crystal & symmetry & method & result \\
\hline
La$_4$TcCl$_5$ & C2/m, no. 12 & r²SCAN+rVV10 & ΔH$_f$ -1.9 eV per atom \\
molybdenum trifluoride & Pm-3m, no. 221 & HSE06 & calculated smallest direct band-gap energy E$_g$,dir 4.09 eV \\